Calculated properties

formula, symmetry, case, method, remark, result, experiment
zinc-blende GaN, -, -, Boltzmann equation in r2SCAN, -, "relative coherence contribution to the lattice thermal conductivity at room temperature (BTE, r2SCAN) 1.00 %; κ_ph anisotropy ratio (max/min, 300 K, r2SCAN-BTE) 1.00; lattice contribution to the thermal conductivity along the least conducting axis at room temperature, calculated by solving the BTE with the r²SCAN functional 224.11 W/m-K; mean relative spectral width of the phonon modes at room temperature from Boltzmann transport theory at the r²SCAN level 0.20 %; orientationally averaged κ_lat at room temperature from r2SCAN 224.0 W/m-K", GaN (P63mc): thermal conductivity 200 W/(m K) (approximate)
orthorhombic Ra₂Ge, "Pnma, orthorhombic", (010) surface, r2SCAN, -, specific surface energy 0.42 J m⁻², -
orthorhombic InSbS, "Pnma, orthorhombic", -, rev-vdW-DF2, -, enthalpy of formation -0.34 eV per atom, -
Ga2SiTe, Pna21, "gap: HSE06, wavelength: 2000, thickness: 500", "r2SCAN with independent particles and HSE06's gap, at 2000 nm", -, index of refraction at λ = 2000 nm (if hν is below the direct bandgap) 3.389; birefringence at 2000 nm (if below the direct band gap) 0.073, -
orthorhombic La₄P₃Se, "Cmmm, orthorhombic", -, r2SCAN+rVV10, -, enthalpy of formation -1.99 eV per atom, -
hexagonal Hf₆CoSb₂, "P6̄2m, hexagonal", element: Co, "PBEsol, harmonic", -, Co RMS thermal displacement per Cartesian direction at 298 K from PBEsol 0.079 Å, -
orthorhombic SrSc₂Te₄, "Pnma, orthorhombic", (101) surface, r2SCAN, -, specific surface energy 0.54 J m⁻², -
monoclinic Sc₃Ga₃Al, "C2/m, monoclinic", -, r2SCAN, -, total magnetic moment per atom 0.00 Bohr magnetons per atom, -
ThCr2B6, Immm, -, "r2SCAN, from the optical spectrum", -, Drude plasma energy ħω_p 3.45 eV, -
orthorhombic Ba₂In₂O₅, -, -, HSE06, -, total magnetic moment per atom 0.00 Bohr magnetons per atom, -
monoclinic YBiO₄, "P2₁/c, monoclinic", -, r2SCANh, -, enthalpy of formation -2.19 eV per atom, -
tetragonal CaBe₂N₂, "I4/mcm, tetragonal", -, r2SCAN, -, density 2.73 g/cc; formation energy with respect to competing phases -92 meV atom⁻¹; E_coh per atom 5.13 eV per atom, -
SnV4O12, P-1, -, r2SCAN+rVV10, -, V/N 11.7 A^3/atom, -
Sr2Ca2As2O, I4/mmm, -, r2SCAN+rVV10, -, bulk modulus B_0 59 GPa, -
CuAlGeSe4, I-4, -, HSE06, -, "calculated smallest direct band-gap energy E_g,dir 2.09 eV", -
Mn3Al2B2, Cmmm, -, r2SCAN, -, attenuation length at a wavelength of 30.4 nm from time-dependent DFT 35.9 nm; attenuation length at a wavelength of 58.4 nm from time-dependent DFT 12.6 nm; 30.4 nm reflectivity calculated with time-dependent DFT 0.39 %; 58.4 nm reflectivity calculated with time-dependent DFT 18.2 %, -
monoclinic Ca₄RhAu, "C2/c, monoclinic", -, r2SCAN, -, total magnetic moment per atom 0.00 Bohr magnetons per atom, -
rhombohedral VW₂C₂, "R3̄m, rhombohedral", -, "the bands' velocities (r2SCAN, with PBEsol's spin-orbit correction)", -, "unscreened plasma frequency (r2SCAN, spin-orbit corrected where applicable) 4.64 eV", -
tetragonal Ag₂InGaS₄, "I4̄2m, tetragonal", -, HSE06, -, calculated E_gap 1.53 eV, -
MgCu2-type ZrV₂, -, -, r2SCAN, the magnetic order is undecided, "largest site-resolved magnetic moment 1.19 μ_B; magnetization 0.00 T; magnitude of the spin polarization at the Fermi level 0.00 %; lowest energy among non-FM spin configurations, referenced to FM -17 meV per magnetic atom", -
triclinic Cu₂InAlSe₃S, "P1, triclinic", (101̄) surface, r2SCAN, -, specific surface energy 0.46 J m⁻², -
cubic FeBe₃, "Pm3̄m, cubic", -, G₀W₀@PBEsol, -, "excited-electron lifetime at 2 eV from one-shot GW on top of PBEsol 3.7 fs; inelastic mean free path λ for electrons at 2 eV from one-shot GW with a PBEsol starting point 3.1 nm; inelastic mean free path λ for electrons at 5 eV from one-shot GW with a PBEsol starting point 1.3 nm; inelastic lifetime τ of 2 eV holes from PBEsol-based G0W0 5.9 fs; PBEsol+G₀W₀ inelastic mean free path (IMFP) of 2 eV holes 1.5 nm; IMFP of majority-spin electrons relative to minority-spin electrons at 2 eV (single-shot GW, PBEsol orbitals) 2.45", -
orthorhombic ordered In₀.₇₅Al₀.₂₅N, "Pmn2₁, orthorhombic", -, r2SCAN, -, enthalpy of formation -0.47 eV per atom, -
monoclinic Be₂Si₂Sb₃P, "C2, monoclinic", -, "an optimally tuned hybrid (PBE-based, with a spin-orbit correction)", -, calculated difference between the minimum direct gap and the fundamental gap with the optimally tuned hybrid functional 0.23 eV, -
orthorhombic SrFeSbO₅, "Pbam, orthorhombic", -, r2SCAN+U, -, wavenumber of the lowest optical phonon at the Γ point 88 cm-1, -
rhombohedral ordered Mg₀.₈Zn₀.₂Se, "R3m, rhombohedral", -, strained cells' stresses (r2SCAN), -, longitudinal modulus used as AMSET input 78 GPa, -
orthorhombic TiWB₃, "Cmcm, orthorhombic", -, "Meep, on r2SCAN", -, wire-grid extinction ratio (ER) at λ = 248 nm 34.5 dB; pass-axis transmittance of the wire grid at 248 nm 44 %, -
chalcopyrite CuAlSe₂, -, -, "AMSET without the carriers' screening of phonons (r2SCAN's bands fitted to HSE06's, with spin-orbit coupling)", -, "AMSET-calculated hole mobility μ_h at 600 K 17 cm² V⁻¹ s⁻¹; maximum p-type power factor at 600 K from AMSET 16.6 μW/(cm K²); p-type Seebeck coefficient S (10¹⁹ cm⁻³, 600 K, AMSET) 439 uV/K; dimensionless figure of merit at 600 K, optimized over hole concentration, for an assumed phonon thermal conductivity 0.57; μ_h (AMSET, 600 K, second-best axis) 16 cm² V⁻¹ s⁻¹; polar optical phonon scattering rate of holes in the pure crystal at 600 K 95.2 per ps", -
InMoO3, P-1, temperature: 300, "Boltzmann equation in PET-OMat, on a structure that the potential relaxed and DFT didn't", without scattering by spins, BTE-calculated LTC along the b axis at room temperature using a machine-learning force field (MLFF) 1.88 W/m-K; lattice thermal conductivity κ_L in the c direction at room temperature from the phonon BTE with a machine learning interatomic potential 2.66 W/m-K, -
triclinic W₃TeO₁₂, "P1, triclinic", -, r2SCAN+U, -, bulk modulus B_0 66 GPa, -
Cu3HfTe4, P-43m, -, "r2SCAN+rVV10, for the best-conducting or the mean polarisation", above a zero of ε1 at 1.02 eV that is too damped to count, E_pl of the lowest plasmon mode (best-conducting or average polarization) 16.10 eV, -
orthorhombic Ba₃Ga₄, "Immm, orthorhombic", -, "r2SCAN, intrinsic part, bands filled at 300 K", without its moments, r²SCAN intrinsic SHC for a spin current polarized along its flow direction 139 ħ/e S/cm; r2SCAN SHC 148 ħ/e S/cm, -